First-principles data

Crystal	Space group	Method	Result
La₂CoGaSn	P4/mmm	r2SCAN meta-GGA	average net Bader charge per La atom 1.27 e; average net Bader charge per Co atom -0.91 e; average net Bader charge per Ga atom -0.19 e; average net Bader charge per Sn atom -1.43 e
LaPtO₃	C2/m	r2SCAN meta-GGA	average net Bader charge per La atom 2.14 e; average net Bader charge per Pt atom 1.19 e; average net Bader charge per O atom -1.11 e
K2CePaSe4	P2/m	r2SCAN+rVV10	average net Bader charge per K atom 0.79 e; average net Bader charge per Ce atom 1.75 e; average net Bader charge per Pa atom 1.95 e; average net Bader charge per Se atom -1.32 e
CaAsP	Cc	r2SCAN meta-GGA	average net Bader charge per Ca atom 1.42 e; average net Bader charge per As atom -0.58 e; average net Bader charge per P atom -0.84 e
CsKZnSn	P2₁/m	r2SCAN meta-GGA	average net Bader charge per Cs atom 0.67 e; average net Bader charge per K atom 0.74 e; average net Bader charge per Zn atom -0.22 e; average net Bader charge per Sn atom -1.18 e
RbAgS₃	C2/c	r2SCAN+rVV10	average net Bader charge per Rb atom 0.84 e; average net Bader charge per Ag atom 0.34 e; average net Bader charge per S atom -0.39 e
Eu2AgGa7	P-4m2	r2SCAN meta-GGA	average net Bader charge per Eu atom 1.32 e; average net Bader charge per Ag atom -0.53 e; average net Bader charge per Ga atom -0.30 e
Sr₂Au₂Pb	Cmmm	r2SCAN meta-GGA	average net Bader charge per Sr atom 1.39 e; average net Bader charge per Au atom -0.95 e; average net Bader charge per Pb atom -0.88 e
C₃₄H₃₀N₄O₁₂	P1̄	r2SCAN+rVV10	average net Bader charge per C atom 0.32 e; average net Bader charge per H atom 0.31 e; average net Bader charge per O atom -1.25 e; average net Bader charge per N atom -1.30 e
Fe₂(PO₄)Cl	C2/c	r2SCAN+U	average net Bader charge per Fe atom 1.49 e; average net Bader charge per P atom 3.89 e; average net Bader charge per O atom -1.54 e; average net Bader charge per Cl atom -0.71 e
CaYRh₄	F4̄3m	r2SCAN meta-GGA	average net Bader charge per Ca atom 1.32 e; average net Bader charge per Y atom 1.70 e; average net Bader charge per Rh atom -0.76 e
HfTi₅Fe₆	Cmmm	r2SCAN meta-GGA	average net Bader charge per Hf atom 1.28 e; average net Bader charge per Ti atom 1.31 e; average net Bader charge per Fe atom -1.31 e